Calculated properties

p(2×2) asymmetric-dimer reconstruction of clean Ge(100), reacted HI (split into I (on Ge) and H (on Ge)), adsorbed at an areal density of 0.78/nm² / r2SCAN on r2SCAN+rVV10 geometries (remark: other products may be lower) / vacuum level with the adsorbate relative to that of the adsorbate-free surface 0.22 eV